First-principles data

| compound | space group | system | theory | result |
|---|---|---|---|---|
| ordered In₀.₅Al₀.₅Sb(100) | P4̄m2, tetragonal | - | r2SCAN+rVV10 | surface energy 0.65 J/m² |
| strontium manganese oxide Sr₄Mn₃O₁₀ | Cmce, orthorhombic | - | r2SCAN+U | formation energy -2.63 eV per atom |
| Th₂Sb₃Se | P4mm, tetragonal | - | DFT (r2SCAN) | density 8.81 g/cm³; energy above competing phases -10 meV/atom; cohesive energy 4.89 eV/atom; states at Fermi level 0.21 per eV per atom |
| Mo2C | P-31m | - | DFT (r2SCAN) | volume 12.4 Å³ per atom |
| MgZn2Se3 | Cmc21 | (100) surface | DFT (r2SCAN) | surface energy 0.37 J/m² |
| Y2Ti2O5S2 | I4/mmm | - | r2SCAN with independent particles and HSE06's gap, at long wavelengths | long-wave birefringence by independent particles 0.041; long-wave refractive index by independent particles 2.38 |
| ZnAl3 | Pm-3m | (111) surface | DFT (r2SCAN) | surface energy 0.83 J/m² |
| Zr4Rh2N | Fd-3m | - | DFT (r2SCAN) | shear modulus 66 GPa; Young's modulus 176 GPa |
| RbLiMoO₄ (rubidium lithium molybdate) | Cc, monoclinic | - | DFT (r2SCAN) | computed band gap 5.04 eV |
| monoclinic scandium oxyfluoride | P2₁/c, monoclinic | - | Boltzmann equation in r2SCAN | share of the lattice thermal conductivity that is tunnelling between modes at 300 K by the Boltzmann equation in r2SCAN 7.00 %; ratio of the best direction's lattice thermal conductivity to the worst's at 300 K by the Boltzmann equation in r2SCAN 1.45; lattice thermal conductivity in its worst direction at 300 K by the Boltzmann equation in r2SCAN 6.48 W/(m K); mean width of the phonons, as a share of their frequency, at 300 K by the Boltzmann equation in r2SCAN 1.90 %; mean lattice thermal conductivity in r2SCAN at 300 K 8.02 W/(m K) |
| scandium bismuth telluride Sc₂BiTe | Pbcm, orthorhombic | - | Ziman's formula (on r2SCAN's electron-phonon coupling, with PBEsol's spin-orbit correction) | rise of the phonon-limited resistivity with temperature at 300 K in r2SCAN, with any correction for spin-orbit coupling 0.365 % per K |
| Y2MgSi2 | P4/mbm | - | DFT (r2SCAN) | magnetic moment 0.00 μB per atom |